Simulation summary

Task: estimate the r2SCAN + spin-orbit coupling result for RbLiPdCl6 [P312].
Answer: spin splitting of the valence band 57 meV and CB spin splitting 6 meV

Q: What does r2SCAN + spin-orbit coupling give for BaB4S7 [Pmn2_1]?
A: The spin splitting of the valence band is 0.00 meV and the CB spin splitting is 0.00 meV.

Task: estimate the r2SCAN + spin-orbit coupling result for RaCdF4 [Cmc21].
Answer: spin splitting of the valence band 1 meV, valence-band spin-splitting constant 0.06 eV Å and CB spin splitting 0.00 meV

Task: estimate the r2SCAN + spin-orbit coupling result for Rb2Au(HF2)F4 [I4/mmm].
Answer: spin splitting of the valence band 0.00 meV, valence-band spin-splitting constant 0.00 eV Å, CB spin splitting 0.00 meV and spin-splitting strength α in the conduction band 0.00 eV Å

Task: estimate the r2SCAN + spin-orbit coupling result for Ba3As2P4O16 [C2/c].
Answer: spin splitting of the valence band 0.00 meV, valence-band spin-splitting constant 0.00 eV Å, CB spin splitting 0.00 meV and spin-splitting strength α in the conduction band 0.00 eV Å

Task: estimate the r2SCAN + spin-orbit coupling result for Rb2SiP4O13 [P-1].
Answer: spin splitting of the valence band 0.00 meV, valence-band spin-splitting constant 0.00 eV Å, CB spin splitting 0.00 meV and spin-splitting strength α in the conduction band 0.00 eV Å

Task: estimate the r2SCAN + spin-orbit coupling result for CsMgAs [P4/nmm].
Answer: spin splitting of the valence band 0.00 meV, valence-band spin-splitting constant 0.00 eV Å, CB spin splitting 0.00 meV and spin-splitting strength α in the conduction band 0.00 eV Å

Task: estimate the r2SCAN + spin-orbit coupling result for C13H14FNO2S2Si [P-1].
Answer: spin splitting of the valence band 0.00 meV, valence-band spin-splitting constant 0.00 eV Å, CB spin splitting 0.00 meV and spin-splitting strength α in the conduction band 0.00 eV Å